Computed values

[r²SCAN] CaMgPd (Pnma, #62): electrical resistivity at 300 K = 9.8 micro-ohm cm
[r²SCAN] Zr6ON2 (Pnnm, #58): electrical resistivity at 300 K = 140.0 micro-ohm cm
[PBEsol + spin-orbit coupling] CsCl-type IrAl: electrical resistivity at 300 K = 4.6 micro-ohm cm
[r²SCAN] Zr4C3O (Cmmm, #65): electrical resistivity at 300 K = 17.0 micro-ohm cm
[PBEsol + spin-orbit coupling] Th2Pd (I4/mcm, #140): electrical resistivity at 300 K = 69.0 micro-ohm cm
[r²SCAN] LaPdCuAl5 (Imm2, #44): electrical resistivity at 300 K = 20.0 micro-ohm cm
[GGA-PBEsol] tetragonal Rh2MnSb: electrical resistivity at 300 K = 14.0 micro-ohm cm
[r²SCAN] CaHgSn (P63mc, #186): electrical resistivity at 300 K = 69.0 micro-ohm cm